WC run on Mg₃TeSe₂ (#36) (remark: doubtful: it includes the strain energy of another functional's geometry) finished: mixing energy relative to MgTe and MgSe in the P63mc structure = 5.629 meV per atom